PBE run on InVCSn in P3m1 finished: average DOS within approximately ±0.2 eV of the Fermi level = 0.700 states/eV per atom, average vF = 2.804 10⁵ m/s, spin polarization near EF = 38.48 %, largest local spin magnetic moment μ_spin = 0.673 Bohr magnetons